Calculated properties

Compound & Symmetry & Functional & Result \\
\hline
In$_2$MgTe$_2$Se$_2$ & C2, no. 5 & r²SCAN+rVV10 & elastic stiffness C46 -0.3 GPa \\
Al$_2$Sr$_{10}$ClF$_{25}$ & Fd$\bar{3}$m, no. 227 & r²SCAN & elastic stiffness C11 127 GPa; elastic stiffness C12 49.2 GPa; elastic stiffness C44 36.1 GPa \\
MnPSe4 & C2/m & r²SCAN+rVV10 & elastic stiffness C44 57.0 GPa; elastic stiffness C55 13.3 GPa; elastic stiffness C66 7.2 GPa; elastic stiffness C15 -0.8 GPa; elastic stiffness C25 -0.6 GPa; elastic stiffness C35 -19.9 GPa \\
Sc3HfZr4N8 & R-3m & r²SCAN & elastic stiffness C11 476 GPa; elastic stiffness C12 122 GPa; elastic stiffness C13 139 GPa; elastic stiffness C33 460 GPa; elastic stiffness C44 186 GPa; elastic stiffness C14 -16.3 GPa \\
C$_{12}$H$_8$N$_2$O$_5$ & C2/c, no. 15 & r²SCAN+rVV10 & elastic stiffness C11 15.1 GPa; elastic stiffness C12 11.1 GPa; elastic stiffness C13 15.9 GPa; elastic stiffness C22 18.2 GPa; elastic stiffness C23 8.4 GPa; elastic stiffness C33 21.4 GPa \\
scandium iridium silicide Sc$_3$IrSi$_3$ & Pnma, no. 62 & r²SCAN & elastic stiffness C44 93.7 GPa; elastic stiffness C55 96.6 GPa; elastic stiffness C66 87.6 GPa \\
AgZn3(CO3)4 & C2 & r²SCAN & elastic stiffness C11 161 GPa; elastic stiffness C12 95.3 GPa; elastic stiffness C13 103 GPa; elastic stiffness C22 215 GPa; elastic stiffness C23 85.8 GPa; elastic stiffness C33 169 GPa \\
La$_5$Zn$_2$Sn$_5$ intermetallic & C2/m, no. 12 & r²SCAN & elastic stiffness C46 -8.4 GPa \\
Ag$_3$AsS$_4$ & Pmn2$_1$, no. 31 & r²SCAN & elastic stiffness C11 62.6 GPa; elastic stiffness C12 44.5 GPa; elastic stiffness C13 26.8 GPa; elastic stiffness C22 75.6 GPa; elastic stiffness C23 46.2 GPa; elastic stiffness C33 63.3 GPa \\
calcium lanthanum rhodium oxide CaLa$_2$RhO$_6$ & P2$_1$/c, no. 14 & r²SCAN & elastic stiffness C11 221 GPa; elastic stiffness C12 144 GPa; elastic stiffness C13 95.9 GPa; elastic stiffness C22 216 GPa; elastic stiffness C23 94.5 GPa; elastic stiffness C33 242 GPa \\
FeC$_6$O$_4$Cl$_2$·3H$_2$O & C2/c, no. 15 & r²SCAN+U+rVV10 & elastic stiffness C44 7.7 GPa; elastic stiffness C55 26.3 GPa; elastic stiffness C66 11.5 GPa; elastic stiffness C15 11.1 GPa; elastic stiffness C25 0.0 GPa; elastic stiffness C35 23.9 GPa \\
AgBi2Cl8 & P-1 & r²SCAN+rVV10 & elastic stiffness C11 19.7 GPa; elastic stiffness C12 9.4 GPa; elastic stiffness C13 13.1 GPa; elastic stiffness C22 16.3 GPa; elastic stiffness C23 7.2 GPa; elastic stiffness C33 23.6 GPa \\